Task: estimate the mBEEF result for a two-dimensional structure of ordered PtSe1.4Te0.6 in Cm (1L) (remark: doubtful).
Answer: E_vac − E_CBM 4.73 eV

Q: What does DFT-PBEsol give for a slab model of the (100) surface of ScPd5Ag2 (t_film ≈ 8 Å, surface ∥ parent {110}_tet, Zn replacing the outermost Ag)?
A: The D(E) averaged from about 0.2 eV below to about 0.2 eV above E_F is 0.360 states/eV per atom.

Q: What does DFT (r2SCAN) give for a (10-11) slab of MnFe6Ge6 in P6/mmm (thickness t = 7.5 Å) (remark: doubtful)?
A: The work function is 4.50 eV.

Q: What does optPBE-vdW give for MgCu2SiSe3Te in Cm?
A: The electron band mass is 0.12 m0.

Q: What does hybrid DFT (HSE06) give for the (100) surface of CsNaPo in P4/nmm (13.4 Å film)?
A: The average nearest-neighbor distance is 3.381 Å, the distance between the top and bottom atomic planes of the slab is 10.81 Å and the minimum interatomic distance is 3.062 Å.

Q: What does HSE06@PBE give for a (100) slab of lithium stannate (Li2SnO3) in Cmc21 (thickness t = 10.1 Å)?
A: The calculated energy band gap is 3.93 eV.

Q: What does r2SCAN+SOC give for a (10-10) slab of AgAl5 in P-3m1 (thickness t = 9.9 Å)?
A: The work function is 4.20 eV.

Task: estimate the DFT-PBEsol result for BaCuS2 in P4/mmm.
Answer: elastic constant C33 88.40 GPa, elastic constant C44 30.32 GPa, isotropic Poisson ratio (VRH) 0.296, polycrystalline longitudinal elastic wave velocity v_l 4.550 km/s, transverse wave speed c_T in a polycrystalline solid 2.449 km/s and θ_D^el 285.4 K

Task: estimate the mBEEF result for Zn substituting for Cd in CsAgCdTe2 in I-4m2 (1 in 5).
Answer: substitution energy 0.22 eV

Task: estimate the TM result for a neutral Br vacancy (2-fold site) in RbTaSBr4 in C2 (28-atom cell, from the pure elements) (remark: doubtful: it includes the strain energy of another functional's geometry).
Answer: formation energy 2.97 eV

Task: estimate the DFT-PBEsol result for a (11-20) slab of Sc2Zr3Zn2 in R3m (thickness t = 4.8 Å).
Answer: work function 3.74 eV

Task: estimate the vdW-DF2 result for antimony replacing niobium (Sb_Nb) in WC-type niobium nitride (1 out of 18).
Answer: D(E) averaged from about 0.4 eV below to about 0.4 eV above E_F 0.141 states/eV per atom